trigonal Ba$_{3}$Fe$_{2}$InO$_{9}$ (P$\bar{3}$m1) | r2SCAN+rVV10 | density of states within about 0.4 eV of the Fermi level 0.143 states/eV per atom | spin polarisation near the Fermi level 59.02 % | largest spin moment on one atom 3.009 μB
rhombohedral ordered ScSe$_{0.2}$S$_{0.8}$ (R$\bar{3}$m), selenium-site tellurium, 1 out of 4 | r2SCAN+SOC | density of states within about 0.4 eV of the Fermi level 0.529 states/eV per atom
tetragonal MoO$_{2}$ | HSE06 | density of states within about 0.4 eV of the Fermi level 0.099 states/eV per atom | spin polarisation near the Fermi level 100 % | largest spin moment on one atom 1.892 μB
Sc2Ag3 (I4/mmm), Cu substituting for Ag (next to 9 Ag and 5 Sc), 1 in 15 | HSE06 | density of states within about 0.4 eV of the Fermi level 0.477 states/eV per atom
hexagonal Zr$_{5}$Al$_{3}$N (P6$_{3}$/mcm), nitrogen-site sulfur, 1 out of 4 | PBEsol | density of states within about 0.4 eV of the Fermi level 0.716 states/eV per atom
monoclinic ScIrO$_{4}$ (P2$_{1}$/c) | r2SCAN+rVV10 | density of states within about 0.4 eV of the Fermi level 0.556 states/eV per atom
tetragonal Cr$_{2}$FeGaN (P4/mmm), neutral iron-on-chromium antisite, 30-atom host supercell | PBEsol (remark: doubtful) | density of states within about 0.4 eV of the Fermi level 0.907 states/eV per atom | spin polarisation near the Fermi level -10.01 % | net spin moment of the cell 9.984 μB | largest spin moment on one atom 1.307 μB
tetragonal La$_{4}$Sb$_{3}$Bi (I4/mmm), antimony-site silicon (site 2 of 2), 1 out of 12 | r2SCAN+SOC | density of states within about 0.4 eV of the Fermi level 0.295 states/eV per atom
famatinite Cu$_{3}$SbS$_{4}$, sulfur-site iodine, 1 out of 16 | LDA | density of states within about 0.4 eV of the Fermi level 0.347 states/eV per atom
cubic Ir$_{7}$Al (Fm$\bar{3}$m) | HSE12 | density of states within about 0.4 eV of the Fermi level 0.477 states/eV per atom
rhombohedral MnFeBr$_{4}$ (R$\bar{3}$m), neutral missing bromine atom (next to 3 Fe), 24-atom host supercell | r2SCAN+rVV10 (remark: doubtful: the cell, or its vacuum, may be too small for this result) | density of states within about 0.4 eV of the Fermi level 0.184 states/eV per atom
tetragonal TaRh$_{4}$ (I4/mmm) | AM05 | density of states within about 0.4 eV of the Fermi level 1.135 states/eV per atom
orthorhombic ordered W$_{0.25}$Mo$_{1.75}$N (Pmm2), neutral missing molybdenum atom (site 4 of 7), 24-atom host supercell | OFR2 | density of states within about 0.4 eV of the Fermi level 0.565 states/eV per atom
rhombohedral ordered Mo$_{1.5}$W$_{1.5}$Si (R32) | AM05 | density of states within about 0.4 eV of the Fermi level 0.451 states/eV per atom | energy of mixing from Mo3Si and W3Si in the Pm-3n structure -3.809 meV/atom
orthorhombic MoIr$_{5}$RhGa (Pmmm) | HSE06 | density of states within about 0.4 eV of the Fermi level 0.411 states/eV per atom | shear modulus (Hill average) 191.3 GPa | Young's modulus (Hill average) 481.5 GPa | highest zone-centre vibration of the computed cell 223.1 cm⁻¹ | energy of mixing from MoRh6Ga and MoIr6Ga in the P4/mmm structure -6.819 meV/atom | Poisson's ratio (Hill average) 0.259
parkerite-type Ni$_{3}$Bi$_{2}$Se$_{2}$ | LDA | density of states within about 0.4 eV of the Fermi level 0.388 states/eV per atom
monoclinic Ca$_{8}$Cu$_{3}$Ni (Pm) | PBEsol | density of states within about 0.4 eV of the Fermi level 0.755 states/eV per atom | energy of mixing from Ca2Ni and Ca2Cu in the Pnma structure -1.064 meV/atom
cubic CoHfF$_{6}$ (Fm$\bar{3}$m) | OFR2 | density of states within about 0.4 eV of the Fermi level 0.516 states/eV per atom | spin polarisation near the Fermi level -100 % | largest spin moment on one atom 2.718 μB
orthorhombic TaVB$_{3}$ (Cmcm) | r2SCAN | density of states within about 0.4 eV of the Fermi level 0.307 states/eV per atom
Y4Ir7Ge6 (Im-3m), neutral Ge-on-Ir antisite (4-fold site), 34-atom cell | HSE06 | density of states within about 0.4 eV of the Fermi level 0.197 states/eV per atom
rhombohedral RuCu$_{3}$O$_{6}$ (R$\bar{3}$), ruthenium-site iridium (site 1 of 2), 1 out of 4 | r2SCAN (remark: doubtful: the average over energy may be far from the value at the Fermi level itself, and can even change the other way) | density of states within about 0.4 eV of the Fermi level 0.382 states/eV per atom
tetragonal HfRh$_{2}$Co (P4/mmm), neutral hafnium-on-cobalt antisite, 32-atom host supercell | r2SCAN | density of states within about 0.4 eV of the Fermi level 0.540 states/eV per atom | spin polarisation near the Fermi level -43.80 % | net spin moment of the cell 15.15 μB | largest spin moment on one atom 2.061 μB
rhombohedral Hf$_{2}$Ta$_{3}$Nb$_{2}$C$_{7}$ (R$\bar{3}$m), tantalum-site zirconium (site 1 of 2), x_Zr = 16.7% | MS1 | density of states within about 0.4 eV of the Fermi level 0.275 states/eV per atom
tetragonal ordered Ta$_{0.2}$Nb$_{0.8}$ (I4/m), tantalum-site titanium, 1 out of 5 | PBEsol | density of states within about 0.4 eV of the Fermi level 1.401 states/eV per atom
monoclinic Pt$_{3}$Si (C2/m), silicon-site arsenic, 1 out of 8 | r2SCAN | density of states within about 0.4 eV of the Fermi level 0.317 states/eV per atom
tetragonal ZrV$_{4}$IrGa$_{2}$ (I4/mmm) | HSEsol | density of states within about 0.4 eV of the Fermi level 0.686 states/eV per atom
Mn7FeAl8 (I4/mmm), close pair | SOGGA11 | density of states within about 0.4 eV of the Fermi level 0.932 states/eV per atom | spin polarisation near the Fermi level -63.69 % | net spin moment of the cell 26.29 μB | largest spin moment on one atom 2.042 μB
orthorhombic Hf$_{4}$Al$_{3}$ (Cmmm), neutral missing hafnium atom (15-fold site), 28-atom host supercell | PBEsol | density of states within about 0.4 eV of the Fermi level 0.640 states/eV per atom
tetragonal LuPt$_{2}$Si$_{2}$ (P4/nmm) | LDA | density of states within about 0.4 eV of the Fermi level 0.446 states/eV per atom
orthorhombic V$_{2}$W$_{3}$Sn (Cmmm) | LDA | density of states within about 0.4 eV of the Fermi level 0.689 states/eV per atom
monoclinic Y$_{3}$Zn$_{9}$Al$_{2}$ (C2/m), aluminum-site lead, 1 out of 4 | PBEsol | density of states within about 0.4 eV of the Fermi level 0.444 states/eV per atom
Co5Al6 (C2/m), Sn substituting for Al (12-fold site), 1 in 18 | PBEsol | density of states within about 0.4 eV of the Fermi level 0.471 states/eV per atom